Computed values

compound; symmetry; case; theory; remark; result
zinc-blende CdTe; F-43m; Tc on Cd's site, net spin 4 μB at charge +1 and 5 μB at charge 0; DFT (r2SCAN); "the spin is unsure; such energies were too low in their lab check"; "vertical transition energy for radiative electron capture, initial charge state +1 0.73 eV; vertical optical ionization energy, hole to the valence band, initial charge state +1 0.45 eV"
aqueous-phase hydrolysis of the Ti-O linkage by H3O⁺ in the Ti(OH)3-OTi(OH)3 cluster representing TiO2; -; 6 extra explicit H2O, [etchant] = 1 M, hydrolysis pathway; ωB97M-V/C-PCM//B3LYP-D4; "this method missed its lab check; the metal has fewer neighbors than in many solids, so may react far more easily than its film; the metal may hold too few waters; ωB97M-V's barriers on metals are below measured ones; forms with a further bridge, which can be much lower, were left out"; "ΔG‡(25 °C, largest rise from reactants or any earlier minimum) 55.1 kJ/mol; log10 k (Eyring, per bond, k in s⁻¹, 25 °C, 1 M etchant) 3.1"
m-ZrO2; -; gold-on-zirconium substitution, charge -2, spin 1/2, about C1 symmetry, nucleus: O with 4 Zr at 2.11 to 2.28 Å, 4.49 Å from the atom with the most spin; DD-PBE0 on HSE06 geometries; -; "¹⁷O isotropic hyperfine coupling constant -4.47 MHz; ¹⁷O dipolar hyperfine coupling T (A∥ = a_iso + 2T) -1.58 MHz; ¹⁷O quadrupole coupling constant -0.72 MHz; atomic spin population (Voronoi partitioning) 0.010 electrons"
a-In–Ga–Zn–O with cation ratio In:Ga:Zn = 2:1:3; -; "In atom (with a share of the trapped electrons; neighbours O at 2.07, 2.21, 2.27 and 2.46 Å; nearest metal Zn at 2.55 Å; 1.76 Å from the defect) at an O vacancy (charge 0; the missing O was bonded to 1 In and 2 Zn; nearest metals Zn at 1.2 Å, In at 1.8 Å, Zn at 2.5 Å, Zn at 3.3 Å and Zn at 3.3 Å)"; LAK ΔSCF on r²SCAN geometries; "not checked against measurements; a learned potential made the glass"; ΔEB(In 3d) with respect to the pristine-film In average -0.24 eV
Ia-3 phase of In2O3 with iodine incorporated at 2.08% of its oxygen sites (9.5×10²⁰ dopants per cm³); -; without spin-orbit coupling, periodic arrangement of neutral dopant atoms, undoped bulk r2SCAN cell dimensions; DFT (r2SCAN); not checked against measurements; "ratio of doped to pristine band group velocity at the Fermi level, with supercell folding corrected for 0.99; spectral weight retained by the unfolded band at EF 94 %; fraction of the band's weight on iodine at the Fermi surface 1.5 %; projected weight of the undoped band on the atom to be replaced, at the Fermi surface 0.9 %"
H interstitial near the Si3N4/GaN(1-100) interface; -; 0.8 Å deep in the amorphous Si3N4 measured from interface #2, number of bonds: 1 to N for charge +1 e, 1 to Ga and 1 to Si for charge -1 e; hybrid DFT (HSE06); "one site in one model; a metastable level; this method missed its lab check; includes rebonding"; "vertical trap level above EV of GaN, charge state 0 → -1 3.47 eV; Franck-Condon relaxation energy in charge state -1 after the vertical transition from 0 1.77 eV; configuration coordinate displacement ΔQ for the 0/-1 transition 8.5 amu^½ Å"
Al3Ir; P63/mmc; rearranged defect that began as C on Ir's site; RPBE + defect scattering theory; "not checked against measurements; the lattice has imaginary phonons in one or more functionals; may not be converged with the cell's size; a host atom left its site as it relaxed; may depend on the cell's size"; Δρ0,avg/c in the dilute limit 93.2 μΩ cm per at.%
ZrO2:Si,Sn (3.12 and 3.12 cat%, respectively) in the monoclinic P21/c phase; -; cell and ions relaxed to zero stress, single Zr30SiSnO64 SQS cell; r²SCAN+rVV10; not checked against measurements; "shortest pseudocubic lattice parameter 5.155 angstrom; pseudocubic lattice parameter bpc, with apc ≤ bpc ≤ cpc 5.172 angstrom; long-axis lattice parameter of the pseudocubic cell 5.351 angstrom"
zincite (ZnO); -; magnesium-vacancy pair (Mg_Zn–V_O), μ_tot(q = +1) = 1 μB, μ_tot(q = 0) = 0 μB; DD-r²SCAN; "one charge is never the lowest (negative U); the pair isn't bound at some charges; such values missed their lab check"; photoluminescence linewidth at 0 K for recombination of a valence-band hole with the defect in charge state 0 0.41 eV
one Nb atom on free-standing monolayer 1T-SnS2 with one S vacancy in the upper face; -; -; rev-vdW-DF2 on r²SCAN+rVV10 geometries; "the same calculation in r2SCAN+rVV10 missed its lab check; may not be converged"; "relative energy of the permeation transition state (reference: isolated atom) -5.90 eV; energy at the top of the pass-through path measured from the adatom state on the pristine monolayer 0.23 eV"
atomic Si adsorbed on Si-terminated Mo3Si(110) precovered with 11.8 O per nm²; -; 1.35 nm² surface supercell; optB88-vdW//rev-vdW-DF2; "the same calculation in rev-vdW-DF2 missed its lab check on clean surfaces; the surface itself rearranges; the layer rearranges into a higher form than its reference, and a lower one may exist; the layer has a lower arrangement that the search missed"; "E_form using SiH4 gas and H2 gas as references 0.19 eV; E_ads − E_ads(clean surface), positive if weaker 0.58 eV"
clean TiN(100); -; ordered monolayer of the phosphonic acid C11H23O3P (R-PO(OH)2 → RPO3H* + ½ H2, R = undec-10-enyl); r²SCAN+rVV10 on rev-vdW-DF2 geometries; this kind of calculation missed its lab check; SAM packing density with the lowest energy per adsorbate (3.2 vs 3.74 vs 4.48) 3.74 molecules/nm²
inward hopping of S at the Rh (100) facet; -; sulfur at 1.7 atoms/nm², surface-to-subsurface, from the lowest-energy surface site to the lowest-energy site 2.15–4.3 Å deep; rev-vdW-DF2 + harmonic transition-state theory; "not checked against measurements; the saddle leads to a state with a displaced host atom"; "rate constant at 200 °C expressed as log₁₀(k/s⁻¹) -38.8; rate constant at 300 °C expressed as log₁₀(k/s⁻¹) -29.8; rate constant at 400 °C expressed as log₁₀(k/s⁻¹) -23.5"
HfZrO4; Pc; Ga on Hf's site next to Ti on Hf's site, polar orthorhombic phase, Hf and Zr in alternate (001) planes, charge 0, spin 1/2, about C1 symmetry, nucleus: Zr with 7 O at 2.03 to 2.25 Å, 2.18 Å from the atom with the most spin; PBEsol on HSE06 geometries; "not checked against measurements; a lower, rearranged state exists"; ⁹¹Zr nuclear quadrupole coupling constant (NQCC) -23.5 MHz
pristine InAs(110) surface; -; etch step COF2(g) → COF (on 1 As) + F (on 1 In) (COF2 breaking its C-F bond), surface unit cell of 1.57 nm²; r²SCAN+rVV10; the saddle covers only a later part of the step; "F-C separation at the saddle point (bond broken in the reaction) 1.43 angstrom; lower bound on the barrier's imaginary frequency along the reaction coordinate at the transition state 29 cm^-1"
zinc-blende Si0.5Ge0.5; F-43m, cubic; platinum-on-silicon substitution, an ordered alloy, charge +1, spin 1/2, about C3v symmetry, nucleus: Ge with 4 Si at 2.40 to 2.41 Å, 6.12 Å from the atom with the most spin, mean of 3 alike; r²SCAN on HSE06 geometries; "sensitive to the k-mesh; the isotropic part lacks core polarization"; "⁷³Ge Fermi contact hyperfine interaction -4.99 MHz; uniaxial part (A∥ − A_iso)/2 of the Ge-73 hyperfine tensor -0.91 MHz"